Calculated properties

LuB2C2 [I4/mcm] by PET-MAD-S 1.6 (machine-learned potential) → C44 52.19 GPa, ν (Hill average) 0.273, longitudinal sound velocity vl (polycrystalline) 6.135 km/s, vt (polycrystal) 3.427 km/s, θD from elastic constants 530.1 K
In4GaAl3Sb8 [P-4m2] by PBEsol → C33 69.37 GPa, C44 31.51 GPa, ν (Hill average) 0.281, hardness (Vickers, empirical estimate) 3.718 GPa, longitudinal sound velocity vl (polycrystalline) 3.944 km/s, vt (polycrystal) 2.178 km/s
Zr4AuCu [Cmmm] by AM05 → N(E) within ~0.2 eV of EF 0.657 states/eV per atom
Zr4O [Pm-3m] by PBEsol → formation energy -1.2 eV/atom
LiBaInSb2 [I-4m2] by PBEsol (remark: without LO-TO splitting) → highest phonon wavenumber at q = 0 (without LO–TO splitting) 286 cm⁻¹
CdZn3W4O16 [P2], +2% biaxial strain in the (100) plane, other dimensions held by HISS → calculated energy band gap 5.1 eV
SrMgZnN2 [I4mm] by LDA (remark: doubtful: the gap is so narrow that the bands may be crossed or inverted) → calculated min. direct gap 0.280 eV
RbCO3 [R-3c], -3.6% biaxial strain in the (11-20) plane by HSE06 (remark: doubtful: the average over energy may be far from the value at the Fermi level itself, and can even change the other way) → N(E) within ~0.2 eV of EF 1.076 states/eV per atom
TaCuGe [P63/mmc] by AM05 → N(E) within ~0.2 eV of EF 0.696 states/eV per atom
ScGaAl2N4 [P2/m] by PBEsol (remark: without LO-TO splitting) → highest phonon wavenumber at q = 0 (without LO–TO splitting) 715 cm⁻¹
Na2GeCl4 [Cmmm] by PBEsol → shear modulus (VRH average) 10.04 GPa, Young's modulus (Voigt–Reuss–Hill average) 25.18 GPa, highest phonon frequency at q = 0 for the cell used in the calculation 223.4 cm⁻¹, ν (Hill average) 0.253, longitudinal sound velocity vl (polycrystalline) 3.518 km/s, vt (polycrystal) 2.022 km/s
Pt4Ag6LiAu [I4/mmm] by PBEsol → B0 154 GPa